DFT results

Within vdW-DF2, a Hf dopant on a Cd site in zinc-blende CdS (on 1 of 16 sublattice sites) (remark: doubtful: the moment doesn't fit the electron count, so bands are partly filled on this k-mesh) is found to have a total magnetic moment per cell of 0.587 μB and a maximum local spin moment of 0.254 μB. Neutral H in an interstitial position in Ru2NiB2 (ruthenium nickel boride) [P4/mbm] (40-atom host supercell, chemical potentials taken from the elemental phases) was studied in r²SCAN, where its defect formation enthalpy ΔHf equals 0.6 eV.